First-principles data

Calculations on monoclinic ordered PdNiGe0.5Si1.5 (space group Pm) (ε_biax = +3% in the (001) plane) with WC yield a theoretical band gap of 0.00 eV. With r²SCAN, we obtain for triclinic V2ScBaO6 (space group P-1) a highest spin magnetic moment among all atomic sites of 1.750 μ_B. With GGA-PBEsol, we obtain for Pt3Pd3GeSi2 (space group Amm2) (+2.4% biaxial strain in the (001) plane) an a-axis lattice constant of 3.571 Å, a lattice parameter b of 11.58 Å, a unit cell dimension c of 6.362 Å, a density of 13.04 g/cm³, a mean nearest-neighbour (NN) spacing of 2.447 Å and a d_min(Pd–first shell) of 2.364 Å. With r2SCAN+D3(BJ), we obtain for trigonal SnSbCl (space group P3m1) (under 4 GPa) (remark: doubtful) a DOS near EF (about ±0.2 eV) of 0.175 states/eV per atom.